Simulation summary

* LiMgPdPb (space group F-43m, No. 216): MACE-MPA-0 (machine-learned potential) bulk modulus B 56 GPa